Calculated properties

formula, symmetry, case, method, remark, CBM depth below vacuum [eV]
NiGeO₃, "R-3, No. 148", "(0001) facet, 4.5 Å film", GGA-PBEsol, -, 4.71
HgSb₂, "I4₁/amd, No. 141", "(110) facet, 8.2 Å film", rMS-RPBEl, -, 3.73
InSbTe3, Pnma, "sheet, 3 layers", HISS, -, 4.36
Hf2SnSe6, -, "Pb substituting for Sn in a sheet, 1 in 4", r²SCAN+rVV10, -, 5.97
Si3Ge2Sn, Cm, "(010) surface, 8.0 Å film, hydrogen-capped", GGA-PBEsol, -, 3.53
ZnPo, F-43m, "(110) surface, 11.1 Å film", r²SCAN, -, 3.83
RbNdO₂, "R-3m, No. 166", "(11-20) facet, 3.6 Å film", r²SCAN, -, 0.96
CoAlCl6, C2, "sheet, 1 layer", HLE17, -, 7.35
Hg₂ZnO₃, "Cmc2₁, No. 36", "(100) facet, 5.3 Å film", HSE, -, 3.23
Ba2NH, P-3m1, "(11-20) surface, 9.6 Å film", r²SCAN, -, 1.00
KZnP, "P-6m2, No. 187", "(11-20) facet, 6.0 Å film", r²SCAN, -, 2.55
BaSe₂O₅, "C2/c, No. 15", "free-standing 2D crystal, 1 layer", HSE06+D3, -, 2.39
PbSnPo2, R-3m, "(11-20) surface, 9.2 Å film", optB86b-vdW, -, 4.18
RbBS₃, "P2₁/c, No. 14", "(001) facet, 8.4 Å film", r²SCAN, -, 2.35
CoC₄N₂H₄Cl₂, -, "neutral carbon vacancy defect (Vac_C) in a sheet, 26-atom cell", GGA-PBEsol, doubtful, 4.64
Ti₃Pt₃Ge₂Si, "Imm2, No. 44", "(100) facet, 8.3 Å film", GGA-PBEsol, -, 4.21
RbSr₂BiO₅, "Immm, No. 71", "(100) facet, 8.5 Å film", r²SCAN, -, 2.79
AgGaOS, "P2₁/c, No. 14", "(001) facet, 8.7 Å film", HSE, -, 3.99
Cu₂TeBr₆, "R-3, No. 148", "free-standing 2D crystal, 1 layer", rVV10, -, 4.88
Ba2CaS3, Immm, "(100) surface, 8.6 Å film", LDA, -, 2.17
Hf₂S₃Te, "C2/m, No. 12", "free-standing 2D crystal, 4 layers", r²SCAN+D3(BJ), -, 4.99
NaNiO₂, "P2₁/c, No. 14", "(010) facet, 4.5 Å film", r²SCAN+rVV10, -, 4.05
BaIn₄Ge₂, "P4₂/mnm, No. 136", "(001) facet, 4.5 Å film", HSE, doubtful, 3.52
In₂SnTeO₈, "Cmmm, No. 65", "(010) facet, 3.5 Å film", LDA, -, 5.90
InGeO₃, "P-31m, No. 162", "(10-10) facet, 9.2 Å film", r²SCAN, -, 4.13
Co₂BiO₆, "P-31m, No. 162", "(11-20) facet, 9.7 Å film", HSE, doubtful, 6.69
Ba₂HfSe₄, "I4/mmm, No. 139", "(100) facet, 10.2 Å film", HSE, -, 3.01
Ca₂CdSb₂, "Pnma, No. 62", "(010) facet, 9.2 Å film", AM05, -, 2.93
CaZnAs, "C2/m, No. 12", "(010) facet, 4.2 Å film", r²SCAN, -, 2.71
Mg₂CdZnSe₄, "I-42m, No. 121", "(100) facet, 8.9 Å film", HSE, -, 5.34
AgInHfS₃, "Cmcm, No. 63", "(110) facet, 7.0 Å film", r²SCAN, -, 4.06
Pb₄GeTe₅, "R-3m, No. 166", "(11-20) facet, 4.5 Å film", GGA-PBEsol, -, 3.74